Relaxed structures from a DFT study of Al on Si's site next to B on Si's site in SiC (P63mc)

They can include metastable forms and reference structures, such as a clean host or a free molecule. Learned potentials proposed many of the starting structures, and made any amorphous part.

A periodic cell (AlBC200Si198), relaxed in HSE06:
400
Lattice="15.3638 0 0 -7.6819 13.3055 0 0 0 20.1123" pbc="T T T"
Si 9.218 0 -0.002
Si 12.291 0 -0.002
Si -1.537 7.985 0
Si 1.536 7.984 -0.001
Si 4.609 7.984 -0.001
Si 7.682 7.985 0
Si -0.001 10.644 0
Si 3.073 10.644 -0.001
Si 6.147 10.644 0
C 0 0 1.885
C 3.073 0 1.885
C 6.145 0 1.885
C 9.218 0 1.885
C 12.291 0 1.885
C -1.537 2.662 1.884
C 1.535 2.664 1.882
C 4.611 2.664 1.882
C 7.682 2.662 1.884
C 10.755 2.661 1.885
C -3.073 5.323 1.885
C -0.001 5.325 1.884
C 3.073 5.325 1.883
C 6.147 5.325 1.884
C 9.218 5.323 1.885
C -4.609 7.983 1.885
C -1.538 7.987 1.889
C 1.536 7.985 1.886
C 4.61 7.985 1.886
C 7.683 7.987 1.889
C -6.144 10.645 1.884
C -3.075 10.645 1.884
C -0.003 10.644 1.889
C 3.073 10.644 1.887
C 6.149 10.644 1.889
Si -0.002 1.774 2.51
Si 3.073 1.777 2.497
Si 6.147 1.774 2.51
Si 9.219 1.774 2.513
Si 12.291 1.774 2.513
Si -1.537 4.436 2.513
Si 1.536 4.439 2.509
Si 4.61 4.439 2.509
Si 7.682 4.436 2.513
Si 10.755 4.435 2.513
Si -3.073 7.096 2.514
Si -0.001 7.099 2.514
Si 3.073 7.099 2.513
Si 6.147 7.099 2.514
Si 9.219 7.096 2.514
Si -4.609 9.757 2.513
Si -1.542 9.761 2.522
Si 1.535 9.759 2.516
Si 4.611 9.759 2.516
Si 7.688 9.761 2.522
Si -6.147 12.416 2.509
Si -3.071 12.416 2.509
Si 0.001 12.418 2.513
Si 3.073 12.418 2.513
Si 6.145 12.418 2.513
C 0 1.774 4.403
C 3.073 1.792 4.397
C 6.145 1.774 4.403
C 9.218 1.773 4.405
C 12.291 1.773 4.405
C -1.536 4.435 4.406
C 1.535 4.441 4.402
C 4.61 4.441 4.402
C 7.682 4.435 4.405
C 10.755 4.434 4.406
C -3.073 7.095 4.406
C -0.003 7.101 4.406
C 3.073 7.1 4.407
C 6.148 7.101 4.406
C 9.218 7.095 4.406
C -4.609 9.752 4.401
C -1.552 9.767 4.421
C 1.532 9.76 4.409
C 4.613 9.76 4.409
C 7.698 9.767 4.421
C -6.145 12.417 4.406
C -3.073 12.417 4.405
C -0.001 12.418 4.403
C 3.073 12.418 4.405
C 6.146 12.418 4.403
Si 6.148 -0.001 5.023
Si 9.218 -0.001 5.026
Si 12.291 -0.001 5.026
Si 15.362 -0.001 5.023
Si -1.538 2.661 5.027
Si 1.531 2.668 5.018
Si 4.615 2.668 5.018
Si 7.683 2.661 5.027
Si 10.755 2.66 5.027
Si -3.073 5.321 5.027
Si -0.003 5.326 5.025
Si 3.073 5.326 5.027
Si 6.149 5.326 5.025
Si 9.219 5.321 5.027
Si -1.541 7.988 5.027
Si 1.535 7.986 5.029
Si 4.611 7.986 5.029
Si 7.687 7.988 5.027
Si 10.755 7.98 5.025
Si -0.009 10.647 5.032
Si 3.073 10.645 5.029
Si 6.154 10.647 5.032
Si -4.609 13.3 4.983
Si -6.116 10.647 5.056
Si -3.102 10.647 5.056
C 3.073 0.242 6.843
C 1.538 2.68 6.899
C 4.607 2.68 6.899
C 7.683 2.657 6.914
C 10.755 2.658 6.913
C 13.827 2.657 6.914
C -0.001 5.327 6.91
C 3.073 5.327 6.913
C 6.146 5.327 6.91
C 9.218 5.319 6.913
C 12.291 5.319 6.913
C -1.541 7.991 6.912
C 1.534 7.987 6.914
C 4.612 7.987 6.914
C 7.686 7.991 6.912
C 10.755 7.974 6.912
C -0.027 10.648 6.917
C 3.073 10.645 6.914
C 6.172 10.648 6.917
C -1.53 13.298 6.902
C 1.538 13.302 6.91
C 4.608 13.302 6.91
C 7.675 13.298 6.902
C -6.034 10.685 6.952
C -3.184 10.685 6.952
Si 7.69 0.881 7.547
Si 10.755 0.883 7.544
Si 13.82 0.881 7.547
Si 9.22 3.545 7.545
Si 12.289 3.545 7.545
Si 3.073 3.553 7.55
Si -1.543 6.211 7.546
Si 1.535 6.214 7.546
Si 4.61 6.214 7.546
Si 7.689 6.211 7.546
Si 10.755 6.202 7.544
Si -0.004 8.875 7.545
Si 3.073 8.872 7.544
Si 6.15 8.875 7.545
Si 1.527 11.53 7.544
Si 4.619 11.53 7.544
Si 1.475 0.899 7.576
Si 4.67 0.899 7.576
Si -0.014 3.554 7.552
Si 6.16 3.554 7.552
Si -3.085 8.865 7.551
Si 9.231 8.865 7.551
Si -1.584 11.529 7.556
Si 7.729 11.529 7.556
B -4.609 11.116 7.662
C -4.609 11.377 9.224
C 1.452 0.926 9.406
C 4.693 0.926 9.406
C 7.702 0.885 9.436
C 10.755 0.886 9.434
C 13.807 0.885 9.436
C 3.073 3.545 9.434
C 9.22 3.549 9.434
C 12.289 3.549 9.434
C -0.009 3.562 9.436
C 6.154 3.562 9.436
C -1.537 6.209 9.434
C 1.537 6.21 9.435
C 4.609 6.21 9.435
C 7.683 6.209 9.434
C 10.755 6.207 9.434
C -3.065 8.852 9.432
C 0.001 8.87 9.435
C 3.073 8.87 9.434
C 6.144 8.87 9.435
C 9.21 8.852 9.432
C -1.531 11.536 9.437
C 1.538 11.53 9.434
C 4.608 11.53 9.434
C 7.677 11.536 9.437
Si -6.145 10.646 10.025
Si -3.074 10.646 10.025
Al -4.609 13.277 9.993
Si 6.158 0.011 10.056
Si 9.225 -0.001 10.058
Si 12.284 -0.001 10.058
Si 15.351 0.011 10.056
Si 1.527 2.657 10.054
Si 4.619 2.657 10.054
Si 7.685 2.66 10.057
Si 10.755 2.66 10.056
Si 13.824 2.66 10.057
Si -3.073 5.322 10.057
Si -0.001 5.327 10.059
Si 3.073 5.319 10.057
Si 6.147 5.327 10.059
Si 9.219 5.322 10.057
Si -4.609 7.982 10.059
Si -1.531 7.98 10.058
Si 1.537 7.984 10.057
Si 4.608 7.984 10.057
Si 7.676 7.98 10.058
Si 0 10.646 10.056
Si 3.073 10.644 10.055
Si 6.145 10.646 10.056
C 6.147 0 11.943
C 9.22 -0.001 11.943
C 12.289 -0.001 11.943
C 15.362 0 11.943
C -1.537 2.661 11.942
C 1.536 2.659 11.94
C 4.609 2.659 11.94
C 7.683 2.661 11.942
C 10.755 2.661 11.942
C -3.073 5.322 11.942
C 0 5.323 11.943
C 3.073 5.321 11.942
C 6.145 5.323 11.943
C 9.218 5.322 11.942
C -4.609 7.983 11.942
C -1.536 7.983 11.941
C 1.537 7.983 11.942
C 4.609 7.983 11.942
C 7.681 7.983 11.941
C -6.139 10.649 11.92
C -3.08 10.649 11.92
C 0 10.645 11.94
C 3.073 10.644 11.942
C 6.146 10.645 11.94
C -4.609 13.29 11.986
Si 0.002 1.772 12.57
Si 3.073 1.752 12.563
Si 6.144 1.772 12.57
Si 9.218 1.773 12.571
Si 12.291 1.773 12.571
Si -1.536 4.434 12.57
Si 1.537 4.43 12.569
Si 4.608 4.43 12.569
Si 7.681 4.434 12.57
Si 10.755 4.435 12.57
Si -3.073 7.097 12.57
Si 0 7.097 12.572
Si 3.073 7.095 12.57
Si 6.145 7.097 12.572
Si 9.218 7.097 12.57
Si -4.609 9.763 12.56
Si -1.542 9.762 12.56
Si 1.535 9.758 12.57
Si 4.61 9.758 12.57
Si 7.688 9.762 12.56
Si -6.135 12.424 12.568
Si -3.083 12.424 12.568
Si -0.002 12.42 12.57
Si 3.073 12.418 12.572
Si 6.147 12.42 12.57
C 0 1.774 14.463
C 3.073 1.778 14.464
C 6.145 1.774 14.463
C 9.218 1.774 14.463
C 12.291 1.774 14.463
C -1.537 4.435 14.462
C 1.536 4.435 14.462
C 4.609 4.435 14.462
C 7.682 4.435 14.462
C 10.755 4.435 14.462
C -3.073 7.096 14.461
C 0 7.097 14.463
C 3.073 7.096 14.462
C 6.145 7.097 14.463
C 9.218 7.096 14.461
C -4.609 9.759 14.456
C -1.538 9.758 14.456
C 1.536 9.757 14.462
C 4.609 9.757 14.462
C 7.684 9.758 14.456
C -6.153 12.414 14.467
C -3.066 12.414 14.467
C 0.002 12.418 14.463
C 3.073 12.418 14.464
C 6.144 12.418 14.463
Si 9.218 -0.001 15.083
Si 12.291 -0.001 15.083
Si -1.535 2.66 15.082
Si 1.538 2.66 15.082
Si 4.607 2.66 15.082
Si 7.681 2.66 15.082
Si 10.755 2.661 15.083
Si -3.073 5.322 15.082
Si 0 5.322 15.082
Si 3.073 5.321 15.082
Si 6.145 5.322 15.082
Si 9.218 5.322 15.082
Si -4.609 7.986 15.08
Si -1.537 7.985 15.08
Si 1.536 7.984 15.083
Si 4.609 7.984 15.083
Si 7.682 7.985 15.08
Si -6.146 10.646 15.082
Si -3.072 10.646 15.082
Si -0.002 10.645 15.08
Si 3.073 10.644 15.083
Si 6.147 10.645 15.08
Si -7.682 13.303 15.083
Si -4.609 13.303 15.074
Si -1.537 13.303 15.083
C -0.001 0 16.971
C 3.073 0 16.967
C 6.147 0 16.971
C 9.218 0 16.97
C 12.291 0 16.97
C -1.537 2.661 16.97
C 1.536 2.662 16.97
C 4.61 2.662 16.97
C 7.682 2.661 16.97
C 10.755 2.661 16.97
C -3.073 5.323 16.969
C 0 5.323 16.97
C 3.073 5.323 16.969
C 6.146 5.323 16.97
C 9.218 5.323 16.969
C -4.609 7.984 16.968
C -1.537 7.984 16.968
C 1.536 7.984 16.97
C 4.609 7.984 16.97
C 7.682 7.984 16.968
C -6.145 10.643 16.97
C -3.073 10.643 16.97
C -0.001 10.644 16.968
C 3.073 10.644 16.97
C 6.146 10.644 16.968
Si 1.537 0.886 17.595
Si 4.608 0.886 17.595
Si 7.682 0.887 17.598
Si 10.755 0.887 17.598
Si 13.827 0.887 17.598
Si 0 3.548 17.596
Si 3.073 3.548 17.596
Si 6.146 3.548 17.596
Si 9.218 3.548 17.597
Si 12.291 3.548 17.597
Si -1.537 6.211 17.597
Si 1.536 6.21 17.597
Si 4.609 6.21 17.597
Si 7.682 6.211 17.597
Si 10.755 6.21 17.596
Si -3.073 8.87 17.597
Si -0.001 8.871 17.597
Si 3.073 8.871 17.598
Si 6.146 8.871 17.597
Si 9.219 8.87 17.597
Si -4.609 11.532 17.595
Si -1.537 11.531 17.597
Si 1.536 11.531 17.598
Si 4.61 11.531 17.598
Si 7.682 11.531 17.597
C 1.536 0.887 19.489
C 4.609 0.887 19.489
C 7.682 0.888 19.491
C 10.755 0.887 19.49
C 13.827 0.888 19.491
C -0.001 3.549 19.49
C 3.073 3.549 19.489
C 6.146 3.549 19.49
C 9.218 3.549 19.49
C 12.291 3.549 19.49
C -1.537 6.211 19.49
C 1.536 6.21 19.49
C 4.609 6.21 19.49
C 7.682 6.211 19.49
C 10.755 6.21 19.489
C -3.073 8.87 19.49
C -0.001 8.871 19.491
C 3.073 8.871 19.491
C 6.146 8.871 19.491
C 9.219 8.87 19.49
C -4.609 11.531 19.489
C -1.537 11.531 19.49
C 1.536 11.531 19.491
C 4.61 11.531 19.491
C 7.682 11.531 19.49
Si 0 0 20.109
Si 3.073 0 20.106
Si 6.146 0 20.109
Si -1.537 2.662 20.11
Si 1.536 2.662 20.106
Si 4.61 2.662 20.106
Si 7.683 2.662 20.11
Si 10.755 2.661 20.11
Si -3.073 5.323 20.11
Si -0.001 5.324 20.109
Si 3.073 5.324 20.108
Si 6.146 5.324 20.109
Si 9.219 5.323 20.11
Si -4.609 7.983 20.11
Si -6.145 10.644 20.109
Si -3.073 10.644 20.109

A periodic cell (AlBC200Si198, charge -1, net moment 1 μB), relaxed in HSE06:
400
Lattice="15.3638 0 0 -7.6819 13.3055 0 0 0 20.1123" pbc="T T T"
Si 0.001 0.001 0
Si 3.073 0.001 -0.001
Si 6.144 0.001 0
Si 9.218 0.001 0
Si 12.291 0.001 0
Si -1.536 2.662 -0.001
Si 7.682 2.662 -0.001
Si 10.755 2.662 -0.001
Si -3.073 5.323 -0.001
Si -0.001 5.324 -0.002
Si 6.146 5.324 -0.002
Si 9.218 5.323 -0.001
Si -4.609 7.984 0
Si -1.538 7.986 0.002
Si 1.536 7.985 0
Si 4.61 7.985 0
Si 7.683 7.986 0.002
Si -6.145 10.646 0
Si -3.074 10.646 0
Si -0.002 10.645 0.002
Si 3.073 10.645 0.001
Si 6.148 10.645 0.002
C 0.001 0.001 1.886
C 3.073 0.003 1.885
C 6.144 0.001 1.886
C 9.218 0.001 1.885
C 12.291 0.001 1.885
C -1.536 2.663 1.885
C 1.535 2.666 1.881
C 4.611 2.666 1.881
C 7.682 2.663 1.885
C 10.755 2.662 1.885
C -3.073 5.323 1.885
C -0.002 5.326 1.884
C 3.073 5.327 1.883
C 6.147 5.326 1.884
C 9.218 5.323 1.885
C -4.609 7.984 1.886
C -1.538 7.988 1.89
C 1.535 7.986 1.886
C 4.61 7.986 1.886
C 7.684 7.988 1.89
C -6.143 10.647 1.885
C -3.075 10.647 1.885
C -0.004 10.645 1.89
C 3.073 10.645 1.887
C 6.149 10.645 1.889
Si 0.001 1.776 2.514
Si 3.073 1.78 2.507
Si 6.144 1.776 2.514
Si 9.218 1.775 2.515
Si 12.292 1.775 2.515
Si -1.536 4.437 2.515
Si 1.536 4.44 2.512
Si 4.609 4.44 2.512
Si 7.682 4.437 2.515
Si 10.755 4.436 2.515
Si -3.074 7.098 2.517
Si -0.002 7.101 2.516
Si 3.073 7.1 2.515
Si 6.147 7.101 2.516
Si 9.219 7.098 2.517
Si -4.609 9.759 2.518
Si -1.544 9.764 2.527
Si 1.534 9.761 2.518
Si 4.611 9.761 2.518
Si 7.69 9.764 2.527
Si -6.144 12.419 2.519
Si -3.075 12.419 2.519
Si -0.001 12.42 2.516
Si 3.073 12.42 2.516
Si 6.147 12.42 2.516
C 0.001 1.776 4.404
C 3.073 1.79 4.392
C 6.144 1.776 4.404
C 9.217 1.775 4.406
C 12.292 1.775 4.406
C -1.536 4.436 4.406
C 1.535 4.444 4.401
C 4.61 4.444 4.401
C 7.681 4.436 4.406
C 10.755 4.435 4.407
C -3.073 7.095 4.407
C -0.003 7.103 4.407
C 3.073 7.103 4.406
C 6.148 7.103 4.407
C 9.219 7.095 4.407
C -4.609 9.752 4.404
C -1.554 9.768 4.424
C 1.532 9.763 4.41
C 4.614 9.763 4.41
C 7.699 9.768 4.424
C -6.141 12.419 4.409
C -3.077 12.419 4.409
C -0.002 12.42 4.404
C 3.073 12.42 4.406
C 6.147 12.42 4.404
Si 0.003 0 5.029
Si 3.073 0.008 5.019
Si 6.142 0 5.029
Si 9.216 0 5.028
Si 12.293 0 5.028
Si -1.534 2.661 5.03
Si 1.536 2.669 5.025
Si 4.609 2.669 5.025
Si 7.679 2.661 5.03
Si 10.755 2.66 5.029
Si -3.072 5.322 5.03
Si -0.001 5.328 5.027
Si 3.073 5.328 5.027
Si 6.147 5.328 5.027
Si 9.218 5.322 5.03
Si -4.609 7.982 5.031
Si -1.542 7.99 5.031
Si 1.534 7.989 5.03
Si 4.611 7.989 5.03
Si 7.687 7.99 5.031
Si -0.011 10.649 5.036
Si 3.073 10.647 5.03
Si 6.156 10.649 5.036
Si -6.114 10.653 5.066
Si -3.105 10.653 5.067
C 3.073 0.184 6.862
C -1.536 2.659 6.914
C 1.53 2.685 6.902
C 4.616 2.685 6.902
C 7.681 2.659 6.914
C 10.755 2.658 6.914
C -0.004 5.332 6.911
C 3.073 5.33 6.912
C 6.149 5.332 6.911
C 9.218 5.318 6.914
C 12.292 5.318 6.914
C -1.543 7.991 6.914
C 1.533 7.989 6.915
C 4.612 7.989 6.915
C 7.688 7.991 6.914
C 10.755 7.97 6.915
C -0.029 10.649 6.919
C 3.073 10.647 6.915
C 6.174 10.649 6.919
C -1.535 13.3 6.904
C 1.536 13.304 6.912
C 4.609 13.304 6.912
C 7.681 13.3 6.904
C -6.032 10.675 6.96
C -3.187 10.675 6.96
Si 7.68 0.88 7.546
Si 10.755 0.882 7.543
Si 13.829 0.88 7.546
Si 9.217 3.544 7.544
Si 12.292 3.544 7.544
Si -0.005 3.557 7.546
Si 3.073 3.551 7.541
Si 6.15 3.557 7.546
Si -1.541 6.214 7.545
Si 1.535 6.214 7.543
Si 4.61 6.214 7.543
Si 7.686 6.214 7.545
Si 10.755 6.202 7.545
Si -0.007 8.876 7.545
Si 3.073 8.873 7.543
Si 6.152 8.876 7.545
Si 1.524 11.531 7.544
Si 4.622 11.531 7.544
Si 1.506 0.905 7.557
Si 4.639 0.905 7.557
Si -3.085 8.87 7.552
Si 9.231 8.87 7.552
Si -1.593 11.533 7.556
Si 7.739 11.533 7.556
B -4.609 11.133 7.67
C -4.609 11.375 9.246
C 1.455 0.926 9.4
C 4.69 0.926 9.4
C 7.7 0.883 9.435
C 10.755 0.884 9.434
C 13.809 0.883 9.435
C 3.073 3.545 9.431
C 9.22 3.546 9.435
C 12.29 3.546 9.435
C -0.007 3.561 9.435
C 6.152 3.561 9.435
C -1.536 6.205 9.435
C 1.536 6.21 9.434
C 4.609 6.21 9.434
C 7.681 6.205 9.435
C 10.755 6.202 9.435
C -3.061 8.843 9.437
C 9.206 8.843 9.437
C 0 8.868 9.435
C 3.073 8.869 9.434
C 6.145 8.868 9.435
C -1.537 11.532 9.439
C 1.536 11.529 9.434
C 4.609 11.529 9.434
C 7.682 11.532 9.439
Si -0.002 0.01 10.048
Si 6.147 0.01 10.048
Si 1.528 2.65 10.044
Si 4.618 2.65 10.044
Si -6.133 10.636 10.02
Si -3.086 10.636 10.02
Al -4.609 13.26 9.972
Si -1.536 2.658 10.052
Si 7.681 2.658 10.052
Si 10.755 2.658 10.054
Si -0.001 5.322 10.055
Si 3.073 5.315 10.052
Si 6.147 5.322 10.055
Si 9.218 5.319 10.055
Si 12.292 5.319 10.055
Si -1.534 7.974 10.056
Si 1.536 7.983 10.054
Si 4.609 7.983 10.054
Si 7.679 7.974 10.056
Si 10.755 7.978 10.056
Si -0.006 10.646 10.053
Si 3.073 10.643 10.053
Si 6.151 10.646 10.053
Si 1.54 13.304 10.055
Si 4.605 13.304 10.055
C -1.536 2.659 11.941
C 1.537 2.657 11.937
C 4.609 2.657 11.937
C 7.682 2.659 11.941
C 10.755 2.658 11.942
C -3.072 5.319 11.942
C 0.001 5.321 11.943
C 3.073 5.32 11.94
C 6.144 5.321 11.943
C 9.218 5.319 11.942
C -1.535 7.98 11.943
C 1.537 7.982 11.942
C 4.609 7.982 11.942
C 7.68 7.98 11.943
C 10.755 7.979 11.943
C -6.139 10.644 11.923
C -3.079 10.644 11.923
C -0.001 10.643 11.94
C 3.073 10.643 11.941
C 6.146 10.643 11.94
C -1.536 13.303 11.941
C 1.537 13.302 11.943
C 4.608 13.302 11.943
C 7.681 13.303 11.941
C -4.609 13.287 11.984
Si 3.073 1.747 12.556
Si 0.004 1.769 12.565
Si 6.141 1.769 12.565
Si 9.217 1.771 12.568
Si 12.292 1.771 12.568
Si -1.535 4.432 12.568
Si 1.538 4.426 12.565
Si 4.607 4.426 12.565
Si 7.68 4.432 12.568
Si 10.755 4.433 12.568
Si -3.073 7.095 12.568
Si 0 7.094 12.57
Si 3.073 7.093 12.568
Si 6.145 7.094 12.57
Si 9.218 7.095 12.568
Si -4.609 9.76 12.559
Si -1.544 9.76 12.558
Si 1.534 9.757 12.568
Si 4.611 9.757 12.568
Si 7.689 9.76 12.558
Si -6.133 12.42 12.563
Si -3.086 12.42 12.563
Si -0.005 12.419 12.567
Si 3.073 12.417 12.57
Si 6.15 12.419 12.567
C 0 1.772 14.462
C 3.073 1.776 14.462
C 6.145 1.772 14.462
C 9.218 1.773 14.462
C 12.291 1.773 14.462
C -1.536 4.434 14.462
C 1.536 4.434 14.461
C 4.609 4.434 14.461
C 7.682 4.434 14.462
C 10.755 4.434 14.462
C -3.073 7.094 14.462
C 0 7.095 14.463
C 3.073 7.095 14.462
C 6.145 7.095 14.463
C 9.218 7.094 14.462
C -4.609 9.757 14.458
C -1.538 9.756 14.457
C 1.536 9.756 14.462
C 4.609 9.756 14.462
C 7.683 9.756 14.456
C -6.153 12.412 14.466
C -3.066 12.411 14.466
C 0.001 12.417 14.462
C 3.073 12.417 14.463
C 6.144 12.417 14.462
Si -1.534 2.658 15.081
Si 1.539 2.658 15.079
Si 4.606 2.658 15.079
Si 7.68 2.658 15.081
Si 10.755 2.659 15.081
Si -3.072 5.321 15.081
Si 0.001 5.32 15.081
Si 3.073 5.32 15.08
Si 6.144 5.32 15.081
Si 9.218 5.321 15.081
Si -4.609 7.985 15.079
Si -1.537 7.984 15.079
Si 1.536 7.982 15.082
Si 4.609 7.982 15.082
Si 7.682 7.984 15.079
Si -6.146 10.644 15.081
Si -3.073 10.644 15.081
Si -0.002 10.644 15.079
Si 3.073 10.643 15.082
Si 6.147 10.644 15.079
Si -7.681 13.302 15.081
Si -4.609 13.302 15.071
Si -1.538 13.302 15.081
Si 1.535 13.304 15.082
Si 4.61 13.304 15.082
C -0.001 0 16.97
C 3.073 -0.001 16.966
C 6.146 0 16.97
C 9.218 -0.001 16.97
C 12.291 -0.001 16.97
C -1.537 2.661 16.969
C 1.536 2.661 16.969
C 4.61 2.661 16.969
C 7.682 2.661 16.969
C 10.755 2.661 16.969
C -3.073 5.322 16.969
C 0 5.322 16.969
C 3.073 5.322 16.968
C 6.146 5.322 16.969
C 9.218 5.322 16.969
C -4.609 7.983 16.969
C -1.537 7.984 16.968
C 1.536 7.983 16.97
C 4.609 7.983 16.97
C 7.682 7.984 16.968
C -6.146 10.642 16.97
C -3.073 10.642 16.97
C -0.001 10.644 16.968
C 3.073 10.644 16.97
C 6.146 10.644 16.968
Si 1.537 0.886 17.595
Si 4.608 0.886 17.595
Si 7.681 0.887 17.598
Si 10.755 0.886 17.598
Si 13.828 0.887 17.598
Si 0 3.548 17.596
Si 3.073 3.547 17.595
Si 6.145 3.548 17.596
Si 9.218 3.548 17.597
Si 12.291 3.548 17.597
Si -1.537 6.21 17.597
Si 1.536 6.209 17.597
Si 4.609 6.209 17.597
Si 7.682 6.21 17.597
Si 10.755 6.209 17.597
Si -3.073 8.87 17.598
Si -0.001 8.871 17.597
Si 3.073 8.87 17.598
Si 6.146 8.871 17.597
Si 9.219 8.87 17.598
Si -4.609 11.532 17.596
Si -1.538 11.531 17.597
Si 1.535 11.531 17.598
Si 4.61 11.531 17.598
Si 7.683 11.531 17.597
C 1.536 0.888 19.489
C 4.609 0.888 19.489
C 7.682 0.888 19.491
C 10.755 0.887 19.49
C 13.827 0.888 19.491
C 9.218 3.549 19.49
C 12.291 3.549 19.49
C -0.001 3.55 19.489
C 3.073 3.55 19.488
C 6.147 3.55 19.489
C -1.537 6.212 19.491
C 1.536 6.211 19.489
C 4.609 6.211 19.489
C 7.683 6.212 19.491
C 10.755 6.21 19.49
C -3.073 8.871 19.491
C -0.001 8.871 19.491
C 3.073 8.871 19.491
C 6.146 8.871 19.491
C 9.219 8.871 19.491
C -4.609 11.533 19.489
C -1.537 11.532 19.491
C 1.535 11.531 19.492
C 4.61 11.531 19.492
C 7.682 11.532 19.491
Si 1.536 2.663 20.108
Si 4.61 2.663 20.108
Si 3.073 5.324 20.11
